Calculated properties

cubic BN [F-43m], boron monovacancy, charge state 0, total spin 3/2, approximate point group Td (-43m)
functional: HSE06
combined contribution of all boron atoms to the net spin magnetisation: -0.05 electrons
combined contribution of all nitrogen atoms to the net spin magnetisation: 3.04 electrons

diamond cubic Si [Fd-3m], complex of a substitutional boron atom and interstitial chromium, defect charge +1, total spin 2, approximate point group Cs
functional: r2SCAN on HSE06 geometries
combined contribution of all boron atoms to the net spin magnetisation: 0.03 electrons
combined contribution of all chromium atoms to the net spin magnetisation: 3.42 electrons
combined contribution of all silicon atoms to the net spin magnetisation: 0.55 electrons

3C-SiC [F-43m], B on C's site, 3C polytype, charge 0, spin 1/2, about C1 symmetry
functional: HSE06
combined contribution of all boron atoms to the net spin magnetisation: 0.33 electrons
combined contribution of all carbon atoms to the net spin magnetisation: 0.45 electrons
combined contribution of all silicon atoms to the net spin magnetisation: 0.22 electrons